Relaxed structures from a DFT study of interstitial C near the interface of Al2O3 on 4H-SiC(0001)

They can include metastable forms and reference structures, such as a clean host or a free molecule. Learned potentials proposed many of the starting structures, and made any amorphous part.

A periodic cell (Al50C76H4O81Si75, charge +2), relaxed in r2SCAN:
286
Lattice="11.0974 0 0 -0.4268 11.0892 0 0.2194 0.2714 24.2736" pbc="T T T"
C 8.173 0.783 0.113
C 10.321 3.066 0.214
C 7.311 3.731 0.198
C 4.277 4.424 0.159
C 6.481 6.642 0.207
C 0.433 8.196 0.195
C 8.675 8.902 0.245
C 5.581 9.615 0.163
C 0.052 0.079 0.285
C 5.167 1.498 0.295
C 3.424 7.5 0.263
C 2.58 10.464 0.264
C 2.209 2.322 0.364
C 1.288 5.221 0.361
C 9.462 5.968 0.409
Si 4.736 6.174 0.73
Si 6.48 0.251 0.781
Si 8.601 2.506 0.773
Si 5.603 3.249 0.806
Si 1.696 7.004 0.841
Si 6.892 8.39 0.756
Si 8.995 10.671 0.839
Si 0.453 1.828 0.869
Si 7.734 5.436 0.866
Si 3.913 9.201 0.867
Si 0.867 9.884 0.866
Si 3.485 1.057 0.965
Si 2.634 4.041 0.979
Si 10.702 4.726 1.034
Si 9.912 7.687 0.969
C 6.462 0.286 2.715
C 8.594 2.51 2.717
C 5.596 3.244 2.721
C 4.736 6.217 2.696
C 6.914 8.435 2.684
C 3.877 9.204 2.748
C 9.021 10.66 2.746
C 3.466 1.048 2.817
C 0.487 1.794 2.772
C 2.614 4.012 2.834
C 7.743 5.46 2.761
C 1.743 6.959 2.762
C 9.879 7.696 2.832
C 0.908 9.915 2.767
C 10.717 4.73 2.872
Si 6.888 2.014 3.348
Si 6.038 4.96 3.308
Si 5.189 7.971 3.277
Si 1.749 0.548 3.404
Si 9.864 1.295 3.379
Si 3.908 2.776 3.413
Si 0.906 3.5 3.445
Si 9 4.219 3.41
Si 3.028 5.746 3.372
Si 0.054 6.467 3.445
Si 8.159 7.194 3.377
Si 2.179 8.683 3.389
Si 10.294 9.432 3.402
Si 7.316 10.16 3.353
Si 4.337 10.903 3.396
C 6.061 4.949 5.218
C 5.192 7.997 5.196
C 1.751 0.547 5.302
C 9.863 1.3 5.288
C 6.871 2.022 5.275
C 3.897 2.766 5.31
C 0.915 3.505 5.33
C 9.015 4.232 5.306
C 3.055 5.738 5.301
C 0.059 6.462 5.332
C 8.155 7.202 5.286
C 2.182 8.68 5.297
C 10.292 9.432 5.299
C 7.311 10.167 5.264
C 4.317 10.895 5.299
Si 4.812 6.241 5.574
Si 6.451 0.296 5.906
Si 3.458 1.035 5.919
Si 0.471 1.775 5.926
Si 8.57 2.514 5.922
Si 5.598 3.252 5.907
Si 2.622 3.993 5.926
Si 10.723 4.731 5.936
Si 7.754 5.471 5.892
Si 1.76 6.967 5.934
Si 9.865 7.706 5.915
Si 6.897 8.457 5.882
Si 3.882 9.172 5.905
Si 0.898 9.913 5.924
Si 9.012 10.666 5.907
C 5.217 6.36 7.404
C 6.433 0.287 7.8
C 3.451 1.038 7.811
C 0.451 1.764 7.815
C 8.546 2.519 7.819
C 5.585 3.276 7.819
C 2.559 3.961 7.828
C 10.715 4.72 7.825
C 7.778 5.457 7.794
C 1.692 6.946 7.835
C 9.839 7.706 7.801
C 6.892 8.487 7.791
C 3.876 9.15 7.826
C 0.894 9.9 7.817
C 9.001 10.673 7.798
C 4.267 6.078 8.19
Si 8.128 0.789 8.449
Si 5.168 1.515 8.442
Si 10.261 2.992 8.446
Si 8.597 8.969 8.449
Si 10.709 11.13 8.445
Si 2.142 2.231 8.46
Si 7.295 3.767 8.49
Si 1.297 5.207 8.491
Si 9.472 5.976 8.454
Si 6.721 6.789 8.494
Si 0.418 8.191 8.465
Si 5.582 9.666 8.486
Si 2.589 10.419 8.463
Si 4.207 4.243 8.601
Si 3.233 7.592 8.613
C 8.105 0.78 10.341
C 5.156 1.543 10.311
C 10.251 2.983 10.323
C 9.436 5.999 10.32
C 6.449 6.707 10.322
C 8.556 8.941 10.323
C 10.711 11.11 10.327
C 2.169 2.27 10.364
C 7.288 3.792 10.402
C 4.293 4.445 10.437
C 1.308 5.202 10.391
C 0.455 8.158 10.355
C 5.568 9.656 10.385
C 2.591 10.415 10.361
C 3.41 7.47 10.45
Si 0.447 1.752 10.919
Si 8.539 2.499 10.918
Si 8.983 10.659 10.933
Si 6.396 0.299 11.003
Si 3.462 1.053 10.967
Si 5.604 3.23 11.024
Si 2.564 3.978 11.024
Si 10.66 4.718 10.961
Si 4.747 6.218 10.97
Si 1.695 6.913 11.036
Si 9.833 7.722 10.984
Si 6.861 8.439 11.017
Si 3.866 9.202 11.033
Si 0.889 9.877 10.973
Si 7.772 5.531 11.058
H 0.48 1.717 12.391
O 10.542 4.67 12.538
H 4.777 6.207 12.456
O 6.187 0.377 12.628
O 3.576 1.124 12.625
O 8.423 2.441 12.569
O 9.733 7.898 12.627
O 6.894 8.285 12.604
O 0.886 9.664 12.607
O 9.067 10.739 12.561
O 5.56 3.143 12.673
O 2.686 3.989 12.687
O 7.966 5.723 12.672
O 1.792 6.866 12.681
O 3.767 9.301 12.667
Al 8.104 7.448 13.585
Al 4.265 10.9 13.565
Al 6.891 2.337 13.749
Al 3.788 2.766 13.698
Al 9.335 4.106 13.692
Al 1.998 8.5 13.729
Al 10.191 9.438 13.725
Al 9.573 1.047 13.774
Al 2.538 5.424 13.989
O 10.322 2.631 14.137
O 10.542 11.153 14.384
O 7.962 1.022 14.609
O 5.015 1.766 14.631
O 7.715 3.763 14.596
O 8.697 8.933 14.625
O 2.714 10.202 14.629
O 2.891 7.095 14.747
O 2.103 1.823 14.76
O 3.89 4.343 14.769
O 0.463 8.73 14.793
Al 1.146 11.161 14.883
O 1.23 4.601 14.981
Al 0.696 2.866 15.05
O 9.74 5.243 15.055
O 5.203 10.377 15.148
O 7.611 6.835 15.244
Al 7.908 5.143 15.741
Al 6.7 11.158 15.785
Al 0.1 5.531 16.008
Al 3.854 9.604 16.087
Al 8.15 8.394 16.236
Al 4.759 1.379 16.318
Al 4.44 4.41 16.443
Al 2.849 7.173 16.512
O 10.994 2.407 16.618
Al 0.387 8.624 16.622
O 0.63 10.762 16.603
O 0.986 6.898 16.661
O 6.239 4.396 16.752
O 4.533 7.992 16.845
O 2.318 8.9 16.845
O 6.431 1.399 16.879
O 7.389 10.019 16.918
O 9.714 8.469 17.146
O 3.511 11.107 17.051
O 4.072 2.788 17.162
O 8.881 5.066 17.317
O 3.255 5.542 17.279
Al 0.257 0.992 17.608
Al 6.874 2.962 17.692
Al 10.044 3.575 17.747
O 0.331 4.721 17.654
O 7.301 7.448 17.72
Al 1.937 10.468 17.857
O 8.55 2.622 18.087
Al 5.638 7.774 18.216
O 1.882 1.131 18.391
Al 1.87 5.192 18.416
Al 8.653 6.482 18.364
O 9.681 11.207 18.545
Al 3.302 2.152 18.619
O 0.588 9.091 18.596
Al 7.123 10.308 18.693
O 5.547 9.48 18.89
Al 9.904 9.097 18.969
O 10.675 2.57 19.19
O 2.389 3.589 19.216
O 6.179 3.459 19.349
Al 9.161 1.447 19.393
O 9.834 7.251 19.418
O 2.689 10.02 19.362
O 4.621 1.193 19.474
O 5.366 6.452 19.512
O 7.38 0.813 19.551
O 8.193 9.3 19.614
O 1.69 6.458 19.681
Al 4.31 10.472 19.665
O 8.145 5.51 19.768
Al 1.786 8.429 19.819
Al 6.484 5.114 19.938
Al 1.026 2.84 20.106
Al 5.944 2.041 20.444
O 3.396 8.141 20.584
Al 9.443 6.291 20.917
O 10.217 9.702 20.949
O 1.529 1.371 21.037
Al 4.426 6.892 21.045
O 9.632 1.17 21.193
O 0.668 4.185 21.17
Al 1.504 5.819 21.418
Al 8.526 9.185 21.401
O 4.52 10.338 21.432
Al 11.169 0.266 21.48
O 1.375 9.085 21.51
O 4.432 2.561 21.591
O 3.42 5.476 21.594
O 11.026 6.843 21.738
O 8.292 7.398 21.713
O 7.214 2.335 21.788
O 6.447 5.141 21.777
O 5.73 7.88 21.846
O 9.253 4.689 22.014
Al 3.034 9.334 22.018
O 7.282 10.361 21.963
Al 2.999 1.441 22.11
Al 8.272 0.943 22.367
Al 7.664 3.954 22.502
Al 6.887 6.783 22.548
Al -0.002 8.527 22.507
Al 5.763 9.601 22.465
Al 3.943 4.066 22.591
Al 10.845 4.193 22.719
O 2.755 10.96 23.023
O 0.392 0.361 23.137
O 3.516 8.041 23.111
O 9.377 9.154 23.112
O 2.611 2.815 23.167
O 1.231 5.243 23.21
H 5.357 1.751 23.474
H 9.747 6.29 23.596

A periodic cell (Al50C76H4O81Si75, charge +2), relaxed in r2SCAN:
286
Lattice="11.0974 0 0 -0.4268 11.0892 0 0.2194 0.2714 24.2736" pbc="T T T"
C 8.165 0.774 0.115
C 10.314 3.057 0.21
C 7.304 3.723 0.196
C 4.269 4.413 0.157
C 6.472 6.633 0.209
C 0.421 8.19 0.191
C 5.573 9.604 0.169
C 0.042 0.067 0.285
C 5.161 1.487 0.295
C 3.415 7.491 0.263
C 8.662 8.892 0.253
C 2.574 10.453 0.271
C 2.201 2.309 0.356
C 1.279 5.212 0.357
C 9.453 5.96 0.408
Si 4.727 6.164 0.73
Si 6.474 0.239 0.782
Si 8.595 2.498 0.771
Si 5.596 3.24 0.803
Si 1.683 6.997 0.832
Si 6.879 8.378 0.768
Si 8.985 10.66 0.842
Si 0.444 1.816 0.863
Si 7.726 5.427 0.866
Si 3.909 9.187 0.878
Si 0.859 9.875 0.867
Si 3.478 1.047 0.963
Si 2.623 4.026 0.968
Si 10.692 4.718 1.032
Si 9.902 7.679 0.969
C 6.457 0.271 2.714
C 8.589 2.502 2.716
C 5.591 3.233 2.72
C 4.723 6.199 2.697
C 1.728 6.954 2.749
C 6.896 8.417 2.701
C 9.01 10.646 2.75
C 3.46 1.035 2.815
C 0.477 1.779 2.767
C 2.6 3.992 2.821
C 7.734 5.452 2.76
C 9.869 7.687 2.834
C 3.877 9.184 2.764
C 0.901 9.904 2.769
C 10.706 4.722 2.872
Si 6.886 1.999 3.341
Si 6.031 4.951 3.308
Si 3.002 5.731 3.339
Si 5.178 7.941 3.314
Si 1.742 0.537 3.401
Si 9.855 1.282 3.378
Si 3.901 2.764 3.405
Si 0.89 3.485 3.436
Si 8.988 4.213 3.415
Si 0.045 6.46 3.445
Si 8.151 7.184 3.384
Si 2.172 8.673 3.39
Si 10.287 9.422 3.404
Si 7.306 10.141 3.36
Si 4.334 10.891 3.395
C 6.05 4.934 5.218
C 2.982 5.705 5.245
C 1.748 0.539 5.3
C 9.854 1.285 5.288
C 6.879 1.999 5.261
C 3.892 2.758 5.302
C 0.889 3.486 5.32
C 8.997 4.233 5.316
C 0.052 6.459 5.336
C 8.151 7.192 5.292
C 5.165 7.919 5.263
C 2.178 8.673 5.298
C 10.288 9.424 5.302
C 7.298 10.137 5.274
C 4.319 10.884 5.295
Si 4.729 6.148 5.582
Si 6.455 0.28 5.904
Si 3.456 1.028 5.913
Si 0.461 1.762 5.925
Si 8.571 2.508 5.92
Si 5.611 3.22 5.886
Si 2.589 3.971 5.904
Si 10.712 4.728 5.937
Si 7.729 5.477 5.908
Si 1.754 6.963 5.932
Si 9.861 7.7 5.92
Si 6.882 8.421 5.904
Si 3.879 9.165 5.91
Si 0.896 9.907 5.925
Si 9.003 10.651 5.909
C 4.632 5.736 7.419
C 6.455 0.285 7.798
C 3.455 1.056 7.805
C 0.458 1.767 7.814
C 8.564 2.528 7.817
C 5.633 3.206 7.792
C 2.559 3.965 7.806
C 10.72 4.736 7.827
C 7.718 5.494 7.814
C 1.774 6.955 7.839
C 9.859 7.706 7.807
C 6.903 8.481 7.81
C 3.881 9.238 7.823
C 0.901 9.905 7.819
C 9.009 10.675 7.801
C 4.862 6.716 8.186
Si 8.143 0.798 8.449
Si 5.182 1.492 8.437
Si 10.276 3.001 8.446
Si 10.716 11.134 8.448
Si 2.149 2.244 8.456
Si 7.31 3.773 8.482
Si 4.255 4.212 8.477
Si 1.322 5.227 8.484
Si 9.456 5.982 8.456
Si 0.453 8.185 8.464
Si 8.613 8.97 8.456
Si 5.605 9.685 8.488
Si 2.583 10.455 8.466
Si 6.699 6.826 8.602
Si 3.305 7.672 8.609
C 8.118 0.789 10.341
C 5.169 1.553 10.303
C 10.265 2.991 10.325
C 4.317 4.485 10.319
C 9.451 6.005 10.327
C 8.573 8.952 10.334
C 10.726 11.122 10.33
C 2.188 2.285 10.359
C 7.31 3.802 10.393
C 1.324 5.215 10.38
C 6.493 6.718 10.426
C 3.423 7.48 10.446
C 0.471 8.167 10.355
C 5.586 9.664 10.39
C 2.603 10.432 10.367
Si 0.466 1.766 10.923
Si 8.551 2.506 10.919
Si 8.999 10.672 10.937
Si 6.409 0.313 11.004
Si 3.478 1.071 10.974
Si 5.616 3.259 10.967
Si 2.601 4.004 10.978
Si 10.684 4.725 10.96
Si 4.755 6.221 10.962
Si 1.709 6.924 11.03
Si 9.85 7.73 10.988
Si 3.881 9.213 11.027
Si 0.9 9.886 10.977
Si 7.807 5.526 11.091
Si 6.884 8.464 11.058
H 0.507 1.729 12.394
H 4.726 6.146 12.446
O 10.575 4.677 12.537
O 6.191 0.387 12.628
O 3.611 1.158 12.635
O 8.419 2.454 12.568
O 5.569 3.194 12.623
O 2.757 4.027 12.642
O 9.746 7.905 12.632
O 6.917 8.307 12.645
O 0.891 9.668 12.609
O 9.071 10.752 12.564
O 8.02 5.7 12.707
O 1.798 6.873 12.677
O 3.789 9.307 12.658
Al 4.264 10.887 13.539
Al 3.925 2.864 13.625
Al 8.13 7.449 13.607
Al 9.345 4.134 13.686
Al 1.984 8.501 13.74
Al 10.191 9.448 13.732
Al 9.578 1.06 13.782
Al 6.898 2.358 13.764
Al 2.546 5.442 13.973
O 10.327 2.645 14.131
O 10.534 11.153 14.393
O 7.969 1.034 14.615
O 5.097 1.879 14.629
O 7.726 3.774 14.602
O 8.709 8.932 14.638
O 2.708 10.192 14.62
O 3.92 4.39 14.748
O 2.886 7.11 14.745
O 2.083 1.792 14.817
O 0.457 8.734 14.8
Al 1.137 11.158 14.901
O 1.248 4.6 14.969
Al 0.703 2.859 15.056
O 9.752 5.259 15.057
O 5.179 10.438 15.148
O 7.615 6.839 15.255
Al 7.916 5.148 15.748
Al 6.7 11.181 15.793
Al 0.118 5.531 16.002
Al 3.841 9.625 16.086
Al 8.148 8.399 16.246
Al 4.758 1.397 16.285
Al 4.447 4.423 16.434
Al 2.849 7.184 16.511
O 10.972 2.407 16.618
Al 0.38 8.63 16.631
O 0.61 10.746 16.617
O 0.989 6.904 16.663
O 6.244 4.406 16.756
O 4.535 8.012 16.836
O 6.421 1.404 16.889
O 2.317 8.91 16.851
O 7.377 10.023 16.916
O 3.489 11.136 17.034
O 4.071 2.801 17.147
O 9.708 8.47 17.157
O 8.886 5.07 17.321
O 3.26 5.552 17.274
Al 0.243 0.993 17.607
O 0.341 4.717 17.645
Al 6.867 2.967 17.696
Al 10.042 3.579 17.747
O 7.296 7.452 17.725
Al 1.929 10.477 17.86
O 8.543 2.63 18.095
Al 5.632 7.782 18.215
O 1.87 1.138 18.391
Al 1.876 5.192 18.413
Al 8.649 6.484 18.367
Al 3.303 2.15 18.598
O 0.582 9.088 18.606
O 9.67 11.21 18.551
Al 7.12 10.312 18.696
O 5.542 9.486 18.892
Al 9.899 9.093 18.978
O 10.671 2.573 19.192
O 2.394 3.587 19.211
Al 9.155 1.454 19.398
O 6.169 3.461 19.351
O 9.828 7.249 19.424
O 2.687 10.022 19.36
O 4.616 1.193 19.47
O 5.359 6.455 19.51
O 7.374 0.816 19.556
O 8.186 9.3 19.617
O 1.689 6.456 19.68
Al 4.306 10.474 19.67
O 8.138 5.51 19.767
Al 1.783 8.428 19.82
Al 6.477 5.116 19.937
Al 1.031 2.832 20.098
Al 5.939 2.04 20.441
O 3.392 8.143 20.585
Al 9.436 6.287 20.919
O 1.523 1.363 21.039
Al 4.42 6.891 21.044
O 10.208 9.695 20.957
O 9.626 1.17 21.197
O 0.667 4.177 21.164
Al 1.497 5.813 21.415
Al 8.514 9.18 21.405
O 4.512 10.339 21.436
Al 11.161 0.263 21.479
O 1.369 9.082 21.51
O 4.429 2.554 21.592
O 3.415 5.473 21.593
O 11.02 6.839 21.738
O 8.283 7.391 21.713
O 7.209 2.333 21.788
O 6.44 5.139 21.777
O 5.723 7.877 21.847
O 9.248 4.683 22.011
Al 3.027 9.33 22.022
O 7.271 10.358 21.965
Al 2.997 1.431 22.107
Al 8.264 0.939 22.368
Al 7.658 3.951 22.5
Al 6.879 6.778 22.55
Al -0.013 8.528 22.504
Al 5.753 9.597 22.47
Al 3.937 4.059 22.587
Al 10.841 4.182 22.712
O 2.749 10.952 23.029
O 0.38 0.336 23.137
O 3.511 8.037 23.113
O 9.359 9.143 23.117
O 2.604 2.805 23.16
O 1.223 5.233 23.206
H 5.352 1.741 23.474
H 9.74 6.284 23.595

A periodic cell (Al50C76H4O81Si75, charge +2), relaxed in r2SCAN:
286
Lattice="11.0974 0 0 -0.4268 11.0892 0 0.2194 0.2714 24.2736" pbc="T T T"
C 8.172 0.784 0.115
C 5.586 9.617 0.14
C 10.32 3.065 0.223
C 7.307 3.729 0.208
C 4.276 4.413 0.161
C 6.485 6.637 0.185
C 0.446 8.189 0.201
C 8.707 8.906 0.192
C 0.062 0.082 0.277
C 5.168 1.503 0.313
C 3.427 7.498 0.259
C 2.583 10.469 0.258
C 2.21 2.321 0.372
C 1.287 5.218 0.375
C 9.455 5.963 0.425
Si 4.738 6.158 0.697
Si 6.938 8.398 0.666
Si 6.48 0.252 0.777
Si 8.6 2.506 0.781
Si 5.604 3.254 0.831
Si 3.915 9.206 0.84
Si 9.005 10.675 0.823
Si 0.454 1.828 0.875
Si 7.723 5.431 0.879
Si 1.702 6.997 0.855
Si 0.872 9.883 0.863
Si 3.485 1.059 0.974
Si 2.632 4.038 0.991
Si 10.698 4.722 1.045
Si 9.921 7.684 0.96
C 6.994 8.451 2.563
C 6.46 0.282 2.721
C 8.589 2.509 2.726
C 4.739 6.206 2.67
C 3.899 9.19 2.746
C 9.038 10.664 2.735
C 3.469 1.038 2.83
C 0.489 1.794 2.778
C 5.593 3.256 2.754
C 2.617 4.013 2.847
C 7.721 5.459 2.785
C 1.752 6.952 2.781
C 9.895 7.696 2.825
C 0.922 9.912 2.769
C 10.709 4.728 2.884
Si 5.274 7.953 3
Si 7.334 10.164 3.318
Si 1.747 0.547 3.414
Si 9.866 1.298 3.383
Si 6.883 2.015 3.361
Si 3.903 2.772 3.433
Si 8.986 4.219 3.429
Si 6.009 4.98 3.379
Si 3.042 5.745 3.401
Si 8.181 7.19 3.352
Si 2.184 8.675 3.397
Si 10.302 9.431 3.4
Si 4.338 10.892 3.408
Si 0.901 3.499 3.456
Si 0.057 6.46 3.453
C 5.569 8.029 4.843
C 7.307 10.175 5.25
C 1.734 0.545 5.312
C 9.849 1.298 5.292
C 6.856 2.006 5.279
C 3.878 2.76 5.326
C 0.875 3.49 5.338
C 8.974 4.232 5.321
C 5.983 4.986 5.305
C 2.983 5.698 5.314
C 0.039 6.449 5.337
C 8.174 7.182 5.274
C 2.115 8.674 5.31
C 10.268 9.428 5.299
C 4.293 10.875 5.321
C 4.68 7.806 5.705
Si 6.432 0.291 5.933
Si 8.554 2.509 5.94
Si 5.591 3.229 5.942
Si 7.707 5.466 5.942
Si 9.882 7.695 5.937
Si 9.015 10.678 5.927
Si 3.431 1.048 5.95
Si 0.452 1.77 5.954
Si 2.568 3.955 5.962
Si 10.687 4.723 5.959
Si 1.72 6.94 5.974
Si 7.096 8.494 5.963
Si 0.847 9.929 5.95
Si 4.623 5.962 6.096
Si 3.648 9.319 6.101
C 6.42 0.283 7.81
C 3.432 1.036 7.833
C 0.45 1.765 7.834
C 8.544 2.509 7.825
C 5.583 3.251 7.828
C 2.586 3.985 7.845
C 10.69 4.725 7.837
C 7.708 5.476 7.816
C 1.731 6.939 7.848
C 9.837 7.697 7.81
C 6.83 8.421 7.798
C 0.874 9.9 7.834
C 8.976 10.651 7.808
C 4.706 6.172 7.915
C 3.824 9.191 7.923
Si 8.114 0.784 8.462
Si 5.149 1.525 8.458
Si 2.154 2.264 8.483
Si 10.254 2.992 8.461
Si 7.286 3.762 8.484
Si 4.289 4.436 8.523
Si 1.298 5.208 8.491
Si 9.415 5.975 8.465
Si 6.44 6.682 8.49
Si 3.414 7.432 8.526
Si 0.443 8.171 8.481
Si 8.562 8.928 8.468
Si 5.566 9.668 8.492
Si 2.547 10.436 8.534
Si 10.688 11.128 8.464
C 8.09 0.775 10.349
C 5.147 1.538 10.321
C 10.241 2.979 10.336
C 9.427 5.994 10.328
C 8.542 8.931 10.331
C 10.695 11.108 10.34
C 2.166 2.27 10.385
C 7.29 3.79 10.392
C 4.295 4.465 10.392
C 1.3 5.196 10.386
C 6.436 6.697 10.361
C 3.423 7.43 10.399
C 0.453 8.154 10.364
C 5.558 9.642 10.379
C 2.57 10.422 10.409
Si 0.441 1.754 10.934
Si 8.525 2.497 10.928
Si 8.965 10.653 10.94
Si 6.38 0.284 11.006
Si 3.459 1.061 11.002
Si 5.596 3.248 10.975
Si 2.585 3.989 10.998
Si 10.659 4.72 10.965
Si 4.738 6.206 10.992
Si 1.714 6.908 11.009
Si 9.827 7.712 10.987
Si 6.845 8.416 11.025
Si 3.85 9.158 10.999
Si 0.868 9.872 10.992
Si 7.759 5.534 11.062
H 0.473 1.706 12.405
O 10.553 4.674 12.544
H 4.724 6.184 12.48
O 6.157 0.322 12.626
O 8.404 2.442 12.579
O 5.577 3.179 12.634
O 9.72 7.894 12.63
O 6.883 8.29 12.617
O 3.744 9.247 12.641
O 0.854 9.662 12.626
O 9.047 10.737 12.566
O 3.609 1.144 12.666
O 2.731 4.004 12.667
O 7.971 5.71 12.682
O 1.796 6.862 12.662
Al 4.239 10.818 13.514
Al 3.953 2.873 13.624
Al 8.091 7.439 13.585
Al 9.342 4.119 13.696
Al 1.975 8.474 13.723
Al 10.169 9.43 13.727
Al 9.558 1.049 13.779
Al 6.888 2.375 13.792
Al 2.537 5.427 13.967
O 10.317 2.631 14.141
O 10.503 11.134 14.404
O 7.951 1.033 14.618
O 7.727 3.78 14.612
O 8.682 8.924 14.629
O 2.696 10.16 14.613
O 5.126 1.93 14.659
O 2.867 7.093 14.744
O 2.058 1.752 14.849
O 3.918 4.394 14.75
O 0.443 8.714 14.798
Al 1.114 11.123 14.885
O 1.243 4.582 14.977
Al 0.696 2.84 15.062
O 9.747 5.252 15.066
O 5.153 10.442 15.143
O 7.601 6.832 15.252
Al 7.917 5.151 15.754
Al 6.681 11.172 15.786
Al 0.117 5.519 16.001
Al 3.825 9.617 16.082
Al 8.138 8.39 16.235
Al 4.746 1.389 16.281
Al 4.443 4.413 16.433
Al 2.846 7.173 16.506
O 10.958 2.404 16.63
Al 0.374 8.615 16.624
O 0.597 10.713 16.61
O 0.987 6.891 16.673
O 6.237 4.398 16.763
O 4.532 8.007 16.826
O 6.407 1.379 16.907
O 2.313 8.896 16.855
O 7.367 10.016 16.907
O 3.476 11.127 17.038
O 4.061 2.793 17.149
O 9.699 8.454 17.158
O 8.88 5.075 17.333
O 3.26 5.547 17.277
Al 0.232 0.966 17.57
O 0.332 4.712 17.648
Al 6.855 2.953 17.689
O 7.294 7.45 17.724
Al 10.03 3.579 17.753
Al 1.917 10.462 17.859
O 8.53 2.623 18.085
Al 5.631 7.782 18.2
O 1.846 1.126 18.38
Al 1.868 5.191 18.404
Al 8.66 6.501 18.365
O 9.656 11.221 18.538
Al 3.279 2.142 18.588
O 0.582 9.084 18.601
Al 7.115 10.317 18.684
O 5.538 9.486 18.883
Al 9.9 9.106 18.973
O 10.634 2.61 19.226
O 2.38 3.583 19.206
Al 9.151 1.463 19.396
O 6.174 3.458 19.353
O 9.835 7.262 19.435
O 2.682 10.018 19.362
O 4.601 1.201 19.471
O 5.362 6.451 19.5
O 7.366 0.814 19.568
O 8.18 9.302 19.607
Al 4.302 10.486 19.646
O 1.689 6.449 19.682
O 8.144 5.529 19.776
Al 1.779 8.423 19.814
Al 6.486 5.114 19.923
Al 1.016 2.842 20.096
Al 5.936 2.039 20.439
O 3.385 8.133 20.587
Al 9.443 6.295 20.922
O 10.222 9.722 20.906
O 1.528 1.373 21.027
Al 4.425 6.883 21.022
O 9.627 1.169 21.202
O 0.681 4.178 21.185
Al 1.511 5.809 21.416
Al 8.543 9.194 21.383
O 4.519 10.338 21.415
Al 11.17 0.27 21.474
O 1.373 9.091 21.51
O 4.431 2.555 21.601
O 3.424 5.474 21.6
O 11.034 6.835 21.745
O 8.303 7.412 21.73
O 7.207 2.336 21.796
O 6.446 5.139 21.77
O 5.722 7.873 21.837
O 9.252 4.692 22.024
Al 3.037 9.335 22.004
O 7.293 10.353 21.969
Al 2.988 1.443 22.106
Al 8.266 0.944 22.362
Al 5.763 9.6 22.436
Al 7.659 3.954 22.504
Al 6.887 6.777 22.526
Al 0.024 8.508 22.511
Al 3.943 4.057 22.591
Al 10.847 4.191 22.723
O 2.768 10.962 23.023
O 0.426 0.395 23.132
O 3.508 8.053 23.116
O 9.436 9.185 23.079
O 2.612 2.81 23.177
O 1.233 5.244 23.224
H 5.354 1.774 23.492
H 9.723 6.272 23.61
